r²SCAN run on CaTa₂Re₂Ru₄₅Os₆ (#187) finished: density = 13.81 g/cm³, energy above competing phases = 54 meV/atom, cohesive energy = 6.52 eV/atom, states at Fermi level = 0.87 per eV per atom
r²SCAN+U run on WO₂ (tungsten dioxide) (#14) finished: density = 9.97 g/cm³, energy above competing phases = 153 meV/atom; vs expt.: density 11.05 g/cm³
r²SCAN run on Na2Pd6SiH (Fm-3m) finished: density = 7.69 g/cm³, cohesive energy = 3.71 eV/atom, states at Fermi level = 0.181 per eV per atom
r²SCAN+U run on CuMnTeO6 (C2) finished: density = 5.88 g/cm³, energy above competing phases = 21 meV/atom
r²SCAN run on Sc₈Ti₇N₁₄ (#166) finished: density = 4.76 g/cm³, energy above competing phases = 28 meV/atom, cohesive energy = 6.57 eV/atom, states at Fermi level = 0.34 per eV per atom
r²SCAN+rVV10 run on Hg4BeSe5 (I-4) finished: density = 7.70 g/cm³, energy above competing phases = 35 meV/atom, cohesive energy = 2.38 eV/atom
r²SCAN+rVV10 run on SrHg2In (Cmcm) finished: density = 9.51 g/cm³, energy above competing phases = 5 meV/atom, cohesive energy = 2.01 eV/atom, states at Fermi level = 0.37 per eV per atom
r²SCAN run on MoPt2-type VPt₂ (#71) finished: density = 16.78 g/cm³, energy above competing phases = -40 meV/atom, cohesive energy = 5.96 eV/atom, states at Fermi level = 0.55 per eV per atom
r²SCAN run on SrLaZnSbO₆ (#2) finished: density = 6.60 g/cm³, energy above competing phases = -4 meV/atom, cohesive energy = 5.24 eV/atom
GGA-PBEsol run on Mg2Zr7C3N6 (P-31m) finished: density = 6.26 g/cm³, energy above competing phases = 22 meV/atom, states at Fermi level = 0.15 per eV per atom
r²SCAN run on K2BiPaO6 (Fm-3m) finished: density = 6.59 g/cm³, energy above competing phases = -14 meV/atom, cohesive energy = 5.07 eV/atom
r²SCAN run on Li2RuAl (F-43m) finished: density = 4.46 g/cm³, energy above competing phases = 202 meV/atom, cohesive energy = 3.42 eV/atom, states at Fermi level = 0.35 per eV per atom
r²SCAN run on NiRuPt₄ (#156) finished: density = 18.06 g/cm³, energy above competing phases = 58 meV/atom, cohesive energy = 5.63 eV/atom, states at Fermi level = 1.01 per eV per atom
r²SCAN+rVV10 run on CsSc₇In₆Te₁₄ (#148) finished: density = 5.58 g/cm³, cohesive energy = 3.95 eV/atom, states at Fermi level = 0.044 per eV per atom
r²SCAN run on VB₂ (vanadium diboride) (#12) finished: density = 5.08 g/cm³, energy above competing phases = 71 meV/atom, cohesive energy = 6.39 eV/atom, states at Fermi level = 0.39 per eV per atom; vs expt.: VB2 (P6/mmm): cohesive energy 438.2 kcal/mol (derived from formation enthalpy at 298 K); VB2 (hexagonal, P6/mmm): density 5.1 g/cm³ (theoretical density)
r²SCAN run on Na₄Pt₆Ga₇ (#229) finished: density = 9.83 g/cm³, cohesive energy = 3.90 eV/atom, states at Fermi level = 0.338 per eV per atom
r²SCAN+rVV10 run on Li4Bi3SbSe8 (R-3m) finished: density = 6.18 g/cm³, energy above competing phases = 3 meV/atom, cohesive energy = 3.20 eV/atom
r²SCAN run on Cu₆SbAs (#199) finished: density = 8.21 g/cm³, energy above competing phases = 54 meV/atom, cohesive energy = 3.54 eV/atom, states at Fermi level = 0.21 per eV per atom
r²SCAN run on ZnSc₃GaAl₂O₁₀ (#10) finished: density = 4.40 g/cm³, energy above competing phases = 41 meV/atom, cohesive energy = 6.22 eV/atom
r²SCAN run on ScTi₅N₄ (#2) finished: density = 4.78 g/cm³, energy above competing phases = 29 meV/atom, cohesive energy = 6.34 eV/atom, states at Fermi level = 0.39 per eV per atom
r²SCAN run on Sr₃YAlNb₄SiO₁₄ (#4) finished: density = 5.26 g/cm³, cohesive energy = 6.56 eV/atom
r²SCAN run on SiO2 (R-3c) finished: density = 3.17 g/cm³, energy above competing phases = 113 meV/atom, cohesive energy = 6.36 eV/atom; vs expt.: SiO2 (phase not stated): density 2.65 g/cm³ (crystalline), cohesive energy 1857 kJ/mol (atomisation enthalpy)
r²SCAN+rVV10 run on GaTaW₈Se₆S₁₂ (#194) finished: density = 7.45 g/cm³, energy above competing phases = 43 meV/atom, cohesive energy = 5.50 eV/atom
r²SCAN run on V₂WSi (#131) finished: density = 9.63 g/cm³, energy above competing phases = 28 meV/atom, cohesive energy = 5.91 eV/atom, states at Fermi level = 0.43 per eV per atom
r²SCAN run on La23MoO24(O2)12 (Pm) finished: density = 6.09 g/cm³, cohesive energy = 6.27 eV/atom
r²SCAN+U run on SrCu₂O₃ (#65) finished: density = 5.50 g/cm³, energy above competing phases = 10 meV/atom
r²SCAN+rVV10 run on ThAl₄C₄ (#87) finished: density = 5.74 g/cm³, energy above competing phases = -31 meV/atom, cohesive energy = 6.14 eV/atom
r²SCAN+rVV10 run on KPt₂In₂ (#139) finished: density = 9.44 g/cm³, energy above competing phases = 66 meV/atom, cohesive energy = 4.12 eV/atom, states at Fermi level = 0.50 per eV per atom
r²SCAN+rVV10 run on BaMg3GeBiI (P-3m1) finished: density = 4.65 g/cm³, energy above competing phases = 56 meV/atom, cohesive energy = 3.07 eV/atom
r²SCAN+rVV10 run on Ta₂W₃Mo₂As₂ (#139) finished: density = 14.17 g/cm³, energy above competing phases = 99 meV/atom, cohesive energy = 6.84 eV/atom, states at Fermi level = 0.35 per eV per atom
GGA-PBEsol run on B-tantalum pentoxide finished: density = 8.76 g/cm³, energy above competing phases = -92 meV/atom; vs expt.: Ta2O5 (phase not stated): density 8.02 g/cm³
r²SCAN+rVV10 run on CsHf₈GaSi₅Te₂ (#38) finished: density = 9.79 g/cm³, energy above competing phases = 96 meV/atom, cohesive energy = 5.90 eV/atom, states at Fermi level = 0.37 per eV per atom